Computed values

With ωB97M-V//ωB97X-D3(BJ), we obtain for the gas-phase dissociative ionization e⁻ + InMe2Br → InMeBr + CH3⁺ + 2 e⁻ (remark: not checked against measurements) a 0 K thermochemical limit for the reaction of 12.42 eV.
With CCSD(T)//ωB97X-D3(BJ), we obtain for the gas-phase dissociative ionization e⁻ + BHEt → BH + C2H5⁺ + 2 e⁻ (remark: not checked against measurements) a 0 K thermochemical limit for the reaction of 11.38 eV.
With PBE0-D3(BJ)//ωB97X-D3(BJ), we obtain for the gas-phase ion-pair formation e⁻ + AlCl2(OSiMe3) → AlCl2⁻ + OSiMe3⁺ (rearranged) + e⁻ (remark: not checked against measurements) a 0 K thermochemical limit for the reaction of 9.25 eV.
With r2SCAN-D4//ωB97X-D3(BJ), we obtain for the gas-phase dissociative electron attachment e⁻ + Te(SH) → Te + SH⁻ (remark: not checked against measurements) a 0 K thermochemical limit for the reaction of 0.16 eV.
With PBE0-D3(BJ)//ωB97X-D3(BJ), we obtain for the gas-phase dissociative electron attachment e⁻ + Mo(NtBu)Me → Mo(NtBu)⁻ + CH3 (remark: not checked against measurements) a 0 K thermochemical limit for the reaction of 2.23 eV.
Calculations on the gas-phase electron-impact dissociative ionization NO + e⁻ → N⁺ + O + 2e⁻ with PBE0-D3(BJ)//ωB97X-D3(BJ) (remark: not checked against measurements) yield a 0 K thermochemical limit for the reaction of 21.21 eV.
With B2GP-PLYP-D3(BJ)//ωB97X-D3(BJ), we obtain for the dissociative attachment process e + SnCl4(PH3) → Cl⁻ + SnCl3(PH3) in the gas phase (remark: not checked against measurements) a 0 K thermochemical limit for the reaction of -0.12 eV.
With ωB97M-V//ωB97X-D3(BJ), we obtain for the gas-phase dissociative ionization e⁻ + Ir(allyl)(CO)2 → Ir(allyl)(CO) + CO⁺ + 2 e⁻ (remark: not checked against measurements) a 0 K thermochemical limit for the reaction of 16.65 eV.
With PBE0-D3(BJ)//ωB97X-D3(BJ), we obtain for the gas-phase ion-pair formation e⁻ + GaH2(NH3) → GaH2⁻ + NH3⁺ + e⁻ (remark: not checked against measurements) a 0 K thermochemical limit for the reaction of 9.61 eV.
Calculations on the gas-phase dissociative ionization e⁻ + FeF(CO)3 → FeF(CO)2 + CO⁺ + 2 e⁻ with PBE0-D3(BJ)//ωB97X-D3(BJ) (remark: not checked against measurements; a ground state's spin is unsure) yield a 0 K thermochemical limit for the reaction of 14.81 eV.
Calculations on gas-phase negative ion formation via e⁻ + CClI2 → CClI⁻ + I with CCSD(T)//ωB97X-D3(BJ) (remark: not checked against measurements) yield a 0 K thermochemical limit for the reaction of -0.24 eV.
With PBE0-D3(BJ)//ωB97X-D3(BJ), we obtain for the electron-induced heterolytic cleavage CH3Cl → CH2Cl⁺ + H⁻ in the gas phase (remark: not checked against measurements) a 0 K thermochemical limit for the reaction of 12.32 eV.
Calculations on the gas-phase dissociative electron attachment e⁻ + NiBr → Ni⁻ + Br with r2SCAN-D4//ωB97X-D3(BJ) (remark: not checked against measurements; includes a large, rough spin-orbit shift) yield a 0 K thermochemical limit for the reaction of 2.36 eV.
Calculations on the gas-phase electron-impact dissociative ionization e + RhO(OH)2 → Rh(OH)2⁺ + O + 2e with B2GP-PLYP-D3(BJ)//ωB97X-D3(BJ) (remark: not checked against measurements; a ground state's spin is unsure) yield a 0 K thermochemical limit for the reaction of 13.20 eV.
Calculations on the gas-phase ion-pair formation e⁻ + Ru(allyl)(CO)2 → Ru(allyl)(CO)⁻ + CO⁺ + e⁻ with ωB97M-V//ωB97X-D3(BJ) (remark: not checked against measurements; a ground state's spin is unsure) yield a 0 K thermochemical limit for the reaction of 15.29 eV.
Calculations on the electron-induced heterolytic cleavage GaCl(NH2)2 → Ga(NH2)2⁺ + Cl⁻ in the gas phase with ωB97M-V//ωB97X-D3(BJ) (remark: not checked against measurements) yield a 0 K thermochemical limit for the reaction of 7.57 eV.